Calculated properties

Ca2IrPd3Ga4 (space group P-4m2, no. 115) / DFT-r2SCAN / average Ca Bader charge: 1.45 e / average Ir Bader charge: -1.12 e / average Pd Bader charge: -0.96 e / average Ga Bader charge: 0.27 e
RhPtZnAl (space group P4mm, no. 99) / DFT-r2SCAN / average Rh Bader charge: -1.28 e / average Pt Bader charge: -1.43 e / average Zn Bader charge: 0.55 e / average Al Bader charge: 2.16 e
HfZr5Ti2 (space group Immm, no. 71) / DFT-r2SCAN / average Hf Bader charge: 0.17 e / average Zr Bader charge: 0.08 e / average Ti Bader charge: -0.28 e
Sc2Ni3 (space group Immm, no. 71) / DFT-r2SCAN / average Sc Bader charge: 1.52 e / average Ni Bader charge: -1.01 e
USiAsO (space group Pmmn) / DFT-r2SCAN / average U Bader charge: 2.15 e / average Si Bader charge: 0.30 e / average As Bader charge: -1.17 e / average O Bader charge: -1.29 e
TiIrO4 (space group Cmmm, no. 65) / DFT-r2SCAN / average Ti Bader charge: 2.34 e / average Ir Bader charge: 1.88 e / average O Bader charge: -1.05 e
Nb4Mo3Mn (space group P4/mmm, no. 123) / DFT-r2SCAN / average Nb Bader charge: 0.55 e / average Mo Bader charge: -0.59 e / average Mn Bader charge: -0.44 e
Mg2GaSbN4 (space group Pmn2_1, no. 31) / DFT-r2SCAN / average Mg Bader charge: 1.70 e / average Ga Bader charge: 1.65 e / average Sb Bader charge: 2.32 e / average N Bader charge: -1.84 e
Mn2Se3S (space group Pm, no. 6) / r2SCAN+rVV10 / average Mn Bader charge: 1.20 e / average Se Bader charge: -0.55 e / average S Bader charge: -0.76 e
Mg2IrPd (space group P4/mmm) / DFT-r2SCAN / average Mg Bader charge: 1.60 e / average Ir Bader charge: -1.97 e / average Pd Bader charge: -1.24 e
Ir2InSi (space group P2/m, no. 10) / DFT-r2SCAN / average Ir Bader charge: -1.15 e / average In Bader charge: 0.67 e / average Si Bader charge: 1.63 e
IrAu2Sn4 (space group C2/m, no. 12) / DFT-r2SCAN / average Ir Bader charge: -1.08 e / average Au Bader charge: -0.81 e / average Sn Bader charge: 0.67 e
Sr2Cu3AuGa4 (space group P-4m2, no. 115) / DFT-r2SCAN / average Sr Bader charge: 1.38 e / average Cu Bader charge: -0.47 e / average Au Bader charge: -1.03 e / average Ga Bader charge: -0.08 e
C10H12N2O11S2U (space group P-1, no. 2) / r2SCAN+rVV10 / average N Bader charge: -1.37 e / average H Bader charge: 0.30 e / average U Bader charge: 3.12 e / average C Bader charge: 0.21 e / average O Bader charge: -1.30 e / average S Bader charge: 4.07 e
Na(NH3)2NH2 (space group C2221) / r2SCAN+rVV10 / average Na Bader charge: 0.88 e / average N Bader charge: -1.26 e / average H Bader charge: 0.36 e
Ag10Si4O13 (space group P-1, no. 2) / DFT-r2SCAN / average Ag Bader charge: 0.62 e / average Si Bader charge: 3.31 e / average O Bader charge: -1.50 e